## YAl3N4 (Cm), Re on Y's site, an ordered alloy
HSE results
closest rhenium–nitrogen distance, charge state +1: 1.89 angstrom
rhenium displacement from the lattice site in the +1 charge state: 0.24 angstrom
closest rhenium–nitrogen distance, charge state 0: 1.95 angstrom
rhenium displacement from the lattice site in the 0 charge state: 0.21 angstrom
closest rhenium–nitrogen distance, charge state -2: 1.81 angstrom
rhenium displacement from the lattice site in the -2 charge state: 0.61 angstrom